With r2SCAN+rVV10, we obtain for 2H-cesium nickel fluoride a bulk modulus of 34 GPa. With r2SCAN+rVV10, we obtain for AgScTe2 [R-3m, rhombohedral] an energy of formation of -0.87 eV/atom.